{"compound": "GaMoO2", "space_group": "R-3m", "method": "RPA@r2SCAN", "E_f [eV per atom]": -1.4}
{"compound": "Ga4In2SeS5", "space_group": "Cm", "method": "vdW-DF3-opt2", "remark": "doubtful: it includes the strain energy of another functional's geometry", "E_f [eV per atom]": -0.6}
{"compound": "ZnAg4Sr", "space_group": "P-6m2", "method": "r2SCAN+SOC", "E_f [eV per atom]": -0.2}
{"compound": "VAgO3", "space_group": "R-3", "method": "r2SCAN", "E_f [eV per atom]": -1.9}
{"compound": "RhSeBr", "space_group": "P3m1", "method": "rev-vdW-DF2", "E_f [eV per atom]": -0.5}
{"compound": "Sn2Co2Ni", "space_group": "Pmma", "method": "r2SCAN", "remark": "doubtful: it includes the strain energy of another functional's geometry", "E_f [eV per atom]": 0.0}
{"compound": "Hf3CaSr2O9", "space_group": "Pm", "method": "r2SCAN+D3(BJ)", "remark": "doubtful: it includes the strain energy of another functional's geometry", "E_f [eV per atom]": -3.7}
{"compound": "ZnUSr2O6", "space_group": "Fm-3m", "method": "HSE06", "remark": "doubtful: it includes the strain energy of another functional's geometry", "E_f [eV per atom]": -2.9}
{"compound": "CuPt3Si6", "space_group": "R-3m", "method": "PET-OMat-S (machine-learned potential)", "E_f [eV per atom]": -0.4}
{"compound": "Ni2PtWGe2", "space_group": "P4mm", "method": "r2SCAN+rVV10", "E_f [eV per atom]": -0.1}
{"compound": "Co8Nb3Sc", "space_group": "R3m", "method": "PBEsol", "E_f [eV per atom]": -0.2}
{"compound": "CoCu5Ni2", "space_group": "I4/mmm", "method": "SevenNet-l3i5 (machine-learned potential)", "E_f [eV per atom]": 0.0}
{"compound": "B7NAs6", "space_group": "I-4m2", "method": "PBEsol", "E_f [eV per atom]": 0.1}
{"compound": "Zn2Ag3Cu3Ba8", "space_group": "P1", "method": "r2SCAN", "E_f [eV per atom]": -0.1}
{"compound": "SnCd3SSe3", "space_group": "Cm", "method": "PBEsol", "E_f [eV per atom]": -0.5}
{"compound": "Al2Li2SeS3", "space_group": "P1", "system": "P1 configuration, 58% heteroatomic pairs", "method": "r2SCAN", "E_f [eV per atom]": -1.4}
{"compound": "MoCo3Nb2", "space_group": "R-3m", "method": "SevenNet-0 (machine-learned potential)", "E_f [eV per atom]": -0.1}
{"compound": "Zn6IrEuBa", "space_group": "P3m1", "method": "BEEF-vdW", "remark": "doubtful: it includes the strain energy of another functional's geometry", "E_f [eV per atom]": -0.2}
{"compound": "ReTa4Se10", "space_group": "Cm", "method": "r2SCAN+rVV10", "E_f [eV per atom]": -0.9}
{"compound": "Al3P2As", "space_group": "Immm", "method": "r2SCAN", "E_f [eV per atom]": -0.3}
{"compound": "CCl4", "space_group": "Fdd2", "method": "PET-MAD-S 1.6+D3(BJ) (machine-learned potential)", "E_f [eV per atom]": -0.3}
{"compound": "AlB4NP4", "space_group": "R3m", "method": "RPA@r2SCAN", "E_f [eV per atom]": -0.2}
{"compound": "Pd2PtMn", "space_group": "P4/mmm", "method": "r2SCAN", "E_f [eV per atom]": -0.4}
{"compound": "CdAu2SiS2Se2", "space_group": "C2", "method": "r2SCAN", "E_f [eV per atom]": -0.4}